r2SCAN gives epsilon-Mn4N a lightness (L*) of 74, a CIELAB a* of -3, a b* of 5 and a CIE 1976 a,b chroma of 6.

HSE06 predicts that Rb2PaI5Br (space group I4mm) has a calculated band gap of 3.2 eV.